{"formula": "amorphous SiO2 with 4.1 OH/nm²", "case": "reaction C4H12NSi* + H2 → C4H13NSi + H* at a full inhibitor layer of bis(dimethylamino)dimethylsilane (bound by SiMe2(NMe2)2 + H* → SiC4H12N* + C2H7N; 2.1 per nm²), 1.45 nm² cell", "xc": "optB88-vdW//r²SCAN+rVV10", "remark": "r2SCAN+rVV10 missed its lab check on layers' densities and losses; one patch of a glass that a learned potential made; the slab has a lower form", "activation energy E_a referenced to the adsorbed state [eV]": 2.55, "ΔE_TS (vs. separated reactants) [eV]": 2.44, "reaction energy from the separated reactants to the adsorbed products [eV]": 1.02, "reaction energy from the separated reactants to the separated products [eV]": 1.88, "byproduct desorption energy, E_des [eV]": 0.86}
{"formula": "gaseous Ta(SiMe3)Cl4", "case": "name: tetrachloro(trimethylsilyl)tantalum", "xc": "ωB97X-D3(BJ)", "largest Cl–Ta–Si bond angle [degrees]": 114}
{"formula": "gadolinium-doped wurtzite AlN (8.33% of cation sites)", "case": "(0001) film at +2% biaxial strain, one quasi-random Al44Gd4N48 cell", "xc": "r²SCAN+rVV10", "average Bader charge per Al atom [e]": 2.49, "average Bader charge per Gd atom [e]": 1.89, "average Bader charge per N atom [e]": -2.44}
{"formula": "amorphous InGaZnO4 of low density (5.53 g/cm³)", "case": "Zn atom (bonded to 5 O; to 4 O without the defect; 2.90 Å from the defect) at interstitial H (charge +1; as a hydroxyl; nearest metals Zn at 2.3 Å, Ga at 2.4 Å, Zn at 2.8 Å, Zn at 2.9 Å and Zn at 3.1 Å)", "xc": "r2SCAN meta-GGA", "remark": "such values missed their lab check; a learned potential made the glass", "⁶⁷Zn NQCC (C_Q) [MHz]": 19.8, "quadrupolar asymmetry": 0.46}
{"formula": "tetragonal V8N", "sg": "P4_2/mnm", "case": "r2SCAN structure", "xc": "PBEsol + Boltzmann transport with a constant mean free path", "remark": "the same calculation in r2SCAN missed its lab check; so anisotropic that a polycrystal's value can lie far from the mean", "apparent carrier concentration from the magnitude of the mean Hall coefficient at 295 K [×10²² cm⁻³]": 3.20, "μ_H(295 K) per nm of mean free path [cm² V⁻¹ s⁻¹]": 2.05}
{"formula": "formation of the SnBr2⁺/I⁻ ion pair in electron collisions with free SnBr2I molecules", "xc": "PBE0-D3(BJ)//ωB97X-D3(BJ)", "remark": "not checked against measurements", "thermodynamic threshold (T = 0 K) [eV]": 7.41}
{"formula": "dissociation of gaseous Si(GeH3)Cl3⁻ into SiCl3⁻ and GeH3", "xc": "ωB97M-V//ωB97X-D3(BJ)", "remark": "not checked against measurements", "energy change on dissociation at 0 K [eV]": 0.74}
{"formula": "bare Ru(0001)", "case": "band of the in-plane vibration of H bonded to three Ru (the lower in wavenumber of 2 such; one mode per cell) at the reacting site before the step OMe* + H* → MeOH (earlier: MeOH dissociates at a bond to H), 1.0 nm² cell", "xc": "DFT (PBEsol)", "remark": "such values missed their lab check in r2SCAN+rVV10", "harmonic wavenumber [cm^-1]": 804}